[DFT-PBE] orthorhombic CdSeO4 in Cmcm, +2.25% [100] uniaxial strain, lateral dimensions fixed: effective mass of electrons = 0.36 m0
[DFT-PBEsol] Ga3ScO6 in Cm, -3.6% biaxial strain in the (001) plane, other dimensions held: effective mass of electrons = 0.33 m0
[DFT-PBE] tetragonal ZnIn2S4 in I-4: effective mass of electrons = 0.20 m0
[rev-vdW-DF2] orthorhombic Sn2BiTaO6 in Pmm2: effective mass of electrons = 0.61 m0
[DFT-PBEsol] In3Ga2P4As in R3m, at 2 GPa: effective mass of electrons = 0.07 m0
[DFT-PBE] rhombohedral CdZnSn2O6 in R3: effective mass of electrons = 0.16 m0
[DFT-r2SCAN] Pb2SeTe in Pm, +1.5% biaxial strain in the (010) plane: effective mass of electrons = 0.20 m0
[DFT-PBEsol] orthorhombic Sr2YTaO6 in Amm2 (remark: doubtful): effective mass of electrons = 3.29 m0
[DFT (LDA)] rhombohedral Sc3AlO6 in R3 (remark: doubtful): effective mass of electrons = 2.38 m0
[DFT-PBE] monoclinic Ge5Si9 in C2, (001)-plane biaxial strain: +1.6%: effective mass of electrons = 0.28 m0
[DFT (LDA)] tetragonal CdSn3O4 in P4mm: effective mass of electrons = 0.94 m0
[rev-vdW-DF2] ferroelectric orthorhombic HfO2, uniaxially strained by +1.6% along [010]: effective mass of electrons = 1.82 m0
[PBE+D3] Ga8Te3Se3S2 in Pm, +4.5% shear strain between [100] and [010]: effective mass of electrons = 0.14 m0
[TASK] ilmenite-type MgGeO3, at p = 2.5 GPa: effective mass of electrons = 0.44 m0
[DFT-r2SCAN] orthorhombic In2GaAlAs2P2 in Pmm2: effective mass of electrons = 0.12 m0
[DFT-PBEsol] tetragonal LaScNb2O8 in I-4 (remark: doubtful): effective mass of electrons = 4.33 m0
[DFT-r2SCAN] antifluorite K2Se in Fm-3m, (001)-plane biaxial strain: +1.5%: effective mass of electrons = 0.34 m0
[r2SCAN+D3(BJ)] FeOCl-type ZrNBr, (001)-plane biaxial strain: +0.8% (remark: doubtful): effective mass of electrons = 0.49 m0
[DFT-PBE] vacancy-ordered double perovskite K2PtBr6 in Fm-3m: effective mass of electrons = 0.51 m0
[DFT-PBEsol] Ba2ZrSnO6 in P4/mmm: effective mass of electrons = 0.39 m0
[DFT (LDA)] perovskite KTaO3: effective mass of electrons = 0.38 m0; vs experimental value: electron mass 0.5 m_e (density-of-states, degenerate n-type, Schottky barrier tunnelling)
[DFT-PBEsol] monoclinic Pb5CdTe6 in C2/m, uniaxially strained by +1% along [100] (remark: doubtful: the gap is so narrow that the bands may be inverted): effective mass of electrons = 0.17 m0
[GLLB-SC] Li2TaNbO6 in R3, +2% biaxial strain in the (0001) plane (remark: doubtful): effective mass of electrons = 1.82 m0
[r2SCAN+rVV10] trigonal ordered In0.625Al0.375N in P3m1, in the unit cell of Ga5Al3N8: effective mass of electrons = 0.22 m0
[GLLB-SC] tetragonal PbTiO3, uniaxially strained by -1.5% along [110] (remark: doubtful): effective mass of electrons = 1.27 m0
[DFT-PBEsol] Pb2ZrTiO6 in P4mm, +2.4% biaxial strain in the (001) plane, other dimensions held (remark: doubtful): effective mass of electrons = 0.89 m0
[DFT-PBE] MgZn4S5 in I-4m2: effective mass of electrons = 0.19 m0
[rev-vdW-DF2] monoclinic AlB5As6 in Pm (remark: doubtful): effective mass of electrons = 0.31 m0
[DFT (LDA)] monoclinic SbFeO2F2 in C2/c, (100)-plane biaxial strain: -1% (remark: doubtful): effective mass of electrons = 5.87 m0
[GLLB-SC] tetragonal InAl2PAs2 in I-4m2, at p = 2 GPa (remark: doubtful): effective mass of electrons = 0.34 m0
[SCAN] hexagonal Ca3S2Se in P-6m2: effective mass of electrons = 0.61 m0
[DFT (LDA)] orthorhombic Cs2Te3 in Cmc21: effective mass of electrons = 0.62 m0